DFT results

r2SCAN meta-GGA run on F6PdZr [R-3, No. 148], (0001) surface, terminated by a half layer of Pd over 3 F finished: occupied surface-state energy relative to the VBM = 0.34 eV, depth of empty surface states below the conduction band minimum = 0.23 eV, tensile surface stress τ averaged over in-plane directions = 0.0 N/m
r2SCAN+U run on hexagonal perovskite Ba3Cr2O9W, (10-12) surface, terminated by a half layer of Ba over BaO2 finished: occupied surface-state energy relative to the VBM = 0.24 eV, depth of empty surface states below the conduction band minimum = 0.57 eV, tensile surface stress τ averaged over in-plane directions = 0.4 N/m
r2SCAN meta-GGA run on tetragonal magnesium difluoride, (101) surface, terminated by F over Mg finished: occupied surface-state energy relative to the VBM = 0.61 eV, depth of empty surface states below the conduction band minimum = 0.35 eV, tensile surface stress τ averaged over in-plane directions = 0.9 N/m
r2SCAN+rVV10 run on Ba3Sb4 [Fdd2, No. 43], (100) surface, terminated by 2 Sb over 3 Ba finished: occupied surface-state energy relative to the VBM = 0.34 eV, tensile surface stress τ averaged over in-plane directions = -0.6 N/m
r2SCAN meta-GGA run on strontium oxyorthosilicate [I4/mcm, No. 140], (101) surface, terminated by a half layer of O over O and Sr finished: occupied surface-state energy relative to the VBM = 0.60 eV, depth of empty surface states below the conduction band minimum = 1.30 eV, tensile surface stress τ averaged over in-plane directions = 0.5 N/m
r2SCAN meta-GGA run on Ba3O2S [P-3m1, No. 164], (10-11) surface, terminated by a half layer of Ba over O, Ba and S finished: occupied surface-state energy relative to the VBM = 0.25 eV, tensile surface stress τ averaged over in-plane directions = 0.4 N/m
r2SCAN+U run on ferric selenate [P21/c, No. 14], (001) surface, terminated by O over O and 2 O finished: occupied surface-state energy relative to the VBM = 0.42 eV, tensile surface stress τ averaged over in-plane directions = 0.7 N/m
r2SCAN+rVV10 run on PSbSr3 [Pnma, No. 62], (001) surface, terminated by 2 Sr over Sr finished: occupied surface-state energy relative to the VBM = 0.15 eV, tensile surface stress τ averaged over in-plane directions = 0.2 N/m
r2SCAN meta-GGA run on SrSnSiO5 [C2/c], (10-2) surface, ending in 2 O over SrSnSiO finished: occupied surface-state energy relative to the VBM = 0.96 eV, depth of empty surface states below the conduction band minimum = 0.70 eV, tensile surface stress τ averaged over in-plane directions = -0.1 N/m
r2SCAN+rVV10 run on Rb2S3 [Cmc21], (010) surface, ending in S over 2 S finished: occupied surface-state energy relative to the VBM = 0.55 eV, tensile surface stress τ averaged over in-plane directions = 0.0 N/m
r2SCAN+rVV10 run on Rb2TeSe2 [Cmc21], (010) surface, ending in Te over 2 Se finished: occupied surface-state energy relative to the VBM = 0.36 eV, tensile surface stress τ averaged over in-plane directions = 0.0 N/m
r2SCAN+U run on SrFe3(P2O7)2 [P21/c], (100) surface, ending in O (out of PO) over half a plane of Sr, P (out of PO) and O finished: occupied surface-state energy relative to the VBM = 0.11 eV, depth of empty surface states below the conduction band minimum = 0.20 eV, tensile surface stress τ averaged over in-plane directions = 0.3 N/m
r2SCAN meta-GGA run on HO6SrTeV [P21/c, No. 14], (100) surface, terminated by O over VO finished: occupied surface-state energy relative to the VBM = 0.40 eV, tensile surface stress τ averaged over in-plane directions = 0.3 N/m
r2SCAN meta-GGA run on Mg8N6Zn [P63/mcm, No. 193], (11-20) surface, terminated by Mg6N3 over Mg4Zn2N6 finished: occupied surface-state energy relative to the VBM = 0.69 eV, depth of empty surface states below the conduction band minimum = 0.31 eV, tensile surface stress τ averaged over in-plane directions = 0.8 N/m
r2SCAN meta-GGA run on CuAlTeO6 [P42nm], (110) surface, ending in 3 O over Cu2Al2Te2O6 finished: occupied surface-state energy relative to the VBM = 0.24 eV, depth of empty surface states below the conduction band minimum = 0.35 eV, tensile surface stress τ averaged over in-plane directions = 1.9 N/m
r2SCAN meta-GGA run on CaSn(BO3)2 [R-3], (10-14) surface, ending in O over O and B finished: occupied surface-state energy relative to the VBM = 0.81 eV, depth of empty surface states below the conduction band minimum = 0.52 eV, tensile surface stress τ averaged over in-plane directions = 1.4 N/m